Computed values

| compound | method | remark | result |
|---|---|---|---|
| elementary step BHF* + * → BF* + H* on Mo(110) | harmonic transition-state theory on r²SCAN+rVV10//rev-vdW-DF2 | the same calculation in rev-vdW-DF2 missed its lab check on barriers | log10 of the forward rate constant in s⁻¹ (200 °C) 12.8; log10 of the forward rate constant in s⁻¹ (300 °C) 12.8; log10 of the forward rate constant in s⁻¹ (400 °C) 12.8; log10 of the backward rate constant in s⁻¹ (300 °C, per site at unit coverages) 10.1 |
| reaction CHCHCCH2O* + O* → CCHCCH2O* + OH* on the Ru(10-11) surface | harmonic transition-state theory on rev-vdW-DF2 | this method missed its lab check on barriers | log10 of the forward rate constant in s⁻¹ (200 °C, per site at unit coverages) 0.1; log10 of the forward rate constant in s⁻¹ (300 °C, per site at unit coverages) 2.4; log10 of the forward rate constant in s⁻¹ (400 °C, per site at unit coverages) 4.0; log10 of the backward rate constant in s⁻¹ (300 °C, per site at unit coverages) 5.9 |